formula, symmetry, case, method, Bader charge of Hf (one atom 4.3 Å from the defect's centre) [e]
monoclinic HfO2, P21/c, "vacancy of O next to interstitial H, charge -1, on the O site with 4 Hf at 2.14 to 2.25 Å", r2SCAN, 2.64